Calculated properties

rhombohedral SnAg₃Mg₄ (space group No. 166), neutral vacancy on the Sn sublattice (V_Sn), 32-atom simulation cell, with respect to the elemental phases by LDA (remark: doubtful: it includes the strain energy of another functional's geometry) => formation energy 0.57 eV